crystal, space group, system, functional, remark, result
Sc2Ir3PdSi4, No. 115, using the La2Ir3PdSi4 cell parameters, HSEsol, -, theoretical band gap 0.00 eV
WPt3, P63/mmc, on the lattice of WRh3, DFT (PBEsol), -, reflectance at 589 nm 57.54 %; refractive index at 589 nm 3.811; extinction coefficient at 589 nm 3.571; refractive index at 193 nm 1.377; extinction coefficient at 193 nm 2.329
Mg3HfAu4, No. 123, -, OFR2, -, volume 17.6 Å³ per atom
SrMg2Pt, Cmcm, -, v2-sregTM, -, density of states within about 0.2 eV of the Fermi level 0.563 states/eV per atom
X2-yttrium oxyorthosilicate, No. 15, ε_biax = +1% in the (001) plane, DFT (PBEsol), -, electron effective mass 0.53 electron masses
PtCoAl, No. 189, -, r2SCAN meta-GGA, -, bulk modulus 175 GPa
Cs2Li4MoO6, No. 164, -, DFT (PBEsol), -, electron effective mass 1.21 electron masses
PdPtS4, No. 29, -, DFT (PBEsol), -, density of states within about 0.4 eV of the Fermi level 0.654 states/eV per atom
CaAu4Sn, No. 216, -, DFT (PBEsol), -, volume 20.1 Å³ per atom
Ru3Si, No. 225, -, MACE-MPA-0 (machine-learned potential), -, formation energy 0.02 eV per atom
C6H8I2N2Ni, No. 13, -, HSE06 hybrid DFT, doubtful: it includes the strain energy of another functional's geometry, formation energy -0.21 eV per atom
La2PdAs2, No. 194, at p = 1 GPa, WC, -, volume 24.4 Å³ per atom
Cu2CdSnS2Se2, No. 1, "67% unlike-species pairs, P1 ordering", PBE0, -, theoretical band gap 1.53 eV
beta-acetonitrile (ethanenitrile), -, at p = 2 GPa, rVV10, -, hole mass (harmonic mean over directions) 1.470 m_e
PbAg2GeO4, No. 23, -, vdW-DF-cx, -, hole mass (harmonic mean over directions) 0.874 m_e
Nb3VPt8, No. 71, -, HSE06 hybrid DFT, -, formation energy -0.77 eV per atom